Li<sub>4</sub>Cu<sub>2</sub>SbAs in I-42d, #122
functional: DFT (r2SCAN)
cell volume per atom: 14.4 A^3/atom

ZrMo<sub>3</sub>Tc<sub>4</sub> in Im-3m, #229
functional: anisotropic Eliashberg theory in PBEsol
superconducting transition temperature from anisotropic Eliashberg theory: 10.8 K

CdH in F-43m, #216
functional: DFT (r2SCAN)
cell volume per atom: 14.7 A^3/atom

Be5Te3Se2 in I-4m2
functional: r2SCAN+rVV10
E<sub>f</sub>: -0.62 eV/atom

CaPd<sub>2</sub>Au<sub>3</sub> in P6/mmm, #191
functional: DFT (r2SCAN)
cell volume per atom: 19.6 A^3/atom

Zr3CON in Imm2
functional: DFT-PBE
calculated density: 6.98 g/cm^3
signed distance to the hull of all other phases (positive above): 14 meV atom⁻¹
cohesion energy: 7.56 eV/atom
N(E<sub>F</sub>): 0.34 per eV per atom

LaTiNbO<sub>6</sub> in P2<sub>1</sub>/c, #14
functional: DFT (r2SCAN)
cell volume per atom: 12.6 A^3/atom

LiSr<sub>2</sub>TcO<sub>6</sub> in I4/m, #87
functional: an independent-particle absorption spectrum (r2SCAN, shifted to HSE06's gap)
589 nm birefringence: 0.036
refractive index n (λ = 589 nm): 2.81
calculated optical absorption edge minus bandgap: 0.35 eV